{"compound": "InAl₂P₃", "space_group": "Imm2", "method": "DFT (PBEsol)", "enthalpy of formation [eV per atom]": -0.46}
{"compound": "CdZn₅S₃Se₃", "space_group": "P3m1", "method": "WC", "remark": "doubtful: it includes the strain energy of another functional's geometry", "enthalpy of formation [eV per atom]": -0.64}
{"compound": "AgAuCu₃Al₅", "space_group": "Cm", "method": "PW91", "remark": "doubtful: it includes the strain energy of another functional's geometry", "enthalpy of formation [eV per atom]": -0.20}
{"compound": "MnFeAl₂F₁₀", "space_group": "C2/m", "method": "r2SCAN+rVV10", "enthalpy of formation [eV per atom]": -3.35}